Calculated properties

1. MoNb4Ta [No. 65], ε = +2% along [100], all other strain components zero: DFT-PBEsol softest optical mode frequency at q = 0 (negative if unstable) 111.2 cm-1
2. double perovskite barium zinc tungstate: DFT-r2SCAN softest optical mode frequency at q = 0 (negative if unstable) 120.3 cm-1, one-third of the trace of the high-frequency dielectric tensor 4.566, isotropically averaged refractive index n(λ → ∞) 2.137, birefringence (ne − no) 0.000
3. BrF2K [No. 194]: PET-MAD-S 1.6 (machine-learned potential) softest optical mode frequency at q = 0 (negative if unstable) -27.87 cm-1
4. BiAsO4 [I41/a], -0.5% biaxial strain in the (110) plane: DFT-PBEsol softest optical mode frequency at q = 0 (negative if unstable) 80.05 cm-1, one-third of the trace of the high-frequency dielectric tensor 5.540, isotropically averaged refractive index n(λ → ∞) 2.354; vs expt.: unstrained BiAsO4 (β, I41/a): refractive index = 2.2 (at 589 nm, only one index listed)
5. Gd3KNa2S6 [No. 12]: DFT-PBEsol softest optical mode frequency at q = 0 (negative if unstable) 75.32 cm-1
6. Mg4S2SeTe [No. 121]: MACE-MPA-0 (machine-learned potential) softest optical mode frequency at q = 0 (negative if unstable) 85.01 cm-1
7. Al5CoY [No. 123], uniaxial strain ε = +1% along [100]: DFT-PBEsol softest optical mode frequency at q = 0 (negative if unstable) 156.8 cm-1
8. BiNbO4 (bismuth orthoniobate) [No. 15]: DFT-r2SCAN softest optical mode frequency at q = 0 (negative if unstable) 68.48 cm-1, average lattice thermal conductivity at 300 K 1.643 W m⁻¹ K⁻¹, average lattice thermal conductivity of the isotopically pure crystal at 300 K 1.643 W m⁻¹ K⁻¹
9. BiCl6MgTl [No. 149], ε_biax = +2.4% in the (11-20) plane, all other strains zero: DFT-PBEsol softest optical mode frequency at q = 0 (negative if unstable) 29.94 cm-1, one-third of the trace of the high-frequency dielectric tensor 3.434, isotropically averaged refractive index n(λ → ∞) 1.853
10. MgNSc2 [No. 166]: DFT-PBEsol softest optical mode frequency at q = 0 (negative if unstable) 109.0 cm-1, phonon-limited basal-plane resistivity at 300 K 24.09 uOhm cm, ρph(300 K) along c 72.42 uOhm cm, λe-ph 0.271, electronic MFP λe (T = 300 K) 6.170 nm
11. CdPb3Sn2S6 [Pm]: SOGGA softest optical mode frequency at q = 0 (negative if unstable) 29.44 cm-1
12. Rb2BiIO6 [Fm-3m]: DFT-PBEsol softest optical mode frequency at q = 0 (negative if unstable) 100.8 cm-1, birefringence (ne − no) 0.000
13. Cu5Mg [No. 65]: EAM (force field) (remark: doubtful: it relaxed to a cell whose proportions differ from the given one's by over 8%) softest optical mode frequency at q = 0 (negative if unstable) 48.40 cm-1
14. As2Cu2EuSr [No. 164], in the SrCaCu2As2 lattice: PET-OMat-S (machine-learned potential) softest optical mode frequency at q = 0 (negative if unstable) 85.87 cm-1
15. Cl6CsMgSb [No. 149]: DFT-PBEsol softest optical mode frequency at q = 0 (negative if unstable) 31.13 cm-1, one-third of the trace of the high-frequency dielectric tensor 2.997, isotropically averaged refractive index n(λ → ∞) 1.731, birefringence (ne − no) -0.150
16. ordered Mg0.75Hg0.25Te [No. 215]: WC softest optical mode frequency at q = 0 (negative if unstable) 30.19 cm-1
17. Al3BN4 [P-43m], +1% biaxial strain in the (110) plane, other dimensions held: DFT-r2SCAN softest optical mode frequency at q = 0 (negative if unstable) 347.2 cm-1, one-third of the trace of the high-frequency dielectric tensor 4.522, isotropically averaged refractive index n(λ → ∞) 2.127
18. ZrSe2 [R-3m], on the lattice of ZrS2: r2SCAN+D3(BJ) softest optical mode frequency at q = 0 (negative if unstable) 28.14 cm-1
19. SiSe2 [P-3m1]: SevenNet-0+D3(BJ) (machine-learned potential) softest optical mode frequency at q = 0 (negative if unstable) 107.6 cm-1
20. MgCdZn2O4 [I-4m2]: DFT (LDA) softest optical mode frequency at q = 0 (negative if unstable) 122.5 cm-1
21. TaGe2 (tantalum digermanide) [No. 180]: DFT-HSE06 softest optical mode frequency at q = 0 (negative if unstable) 68.21 cm-1
22. BaS2 [Immm], +3.6% biaxial strain in the (010) plane: GAM softest optical mode frequency at q = 0 (negative if unstable) 89.02 cm-1
23. As2Hg3I2 [No. 2]: r2SCAN+D3(BJ) softest optical mode frequency at q = 0 (negative if unstable) 26.99 cm-1
24. Ba2O6TlV [No. 87], in the Ba2TlNbO6 lattice: DFT-PBEsol (remark: doubtful) softest optical mode frequency at q = 0 (negative if unstable) -75.09 cm-1
25. C4MoNb2V [No. 160]: DFT-PBEsol softest optical mode frequency at q = 0 (negative if unstable) 76.31 cm-1
26. ordered Sr0.75Ca0.25H2 [No. 139]: DFT-HSE06 softest optical mode frequency at q = 0 (negative if unstable) 117.0 cm-1
27. InAlSb2 [P-4m2], +1.6% biaxial strain in the (001) plane, other dimensions held: DFT-PBEsol softest optical mode frequency at q = 0 (negative if unstable) 40.48 cm-1
28. As2Cd3O8 [No. 2]: HSEsol softest optical mode frequency at q = 0 (negative if unstable) -39.36 cm-1
29. AlLa2Ni2 [No. 71]: DFT-r2SCAN softest optical mode frequency at q = 0 (negative if unstable) 74.10 cm-1
30. CdHg5S4Te2 [No. 156], uniaxial strain ε = +2% along [11-20]: PET-MAD-S 1.6+D3(BJ) (machine-learned potential) softest optical mode frequency at q = 0 (negative if unstable) 14.41 cm-1
31. Sr2AuO2I [R-3m]: vdW-DF2 softest optical mode frequency at q = 0 (negative if unstable) 48.56 cm-1
32. AgCs2F6Pb [No. 225]: DFT-r2SCAN softest optical mode frequency at q = 0 (negative if unstable) 61.66 cm-1